Computed values

With a mean-field microkinetic model on r²SCAN+rVV10//rev-vdW-DF2 (worse than guessing on published processes), we obtain for [RhCl(CO)₂]2 + H₂O thermal ALD of Rh on an Rh(211) substrate (doses: 10 Pa for 2 s then 100 Pa for 10 s, with 5 s purges) (remark: this model missed its lab check; every site acts as a step edge in the model; the model has no sink for the precursor's carbon, so any that stays limits growth; the slab's lower magnetic state isn't used; no growth of Rh; that may be false, as this functional puts deposition too far uphill) a net growth per cycle (GPC) of Rh at 100 °C of 0.00 atoms/nm².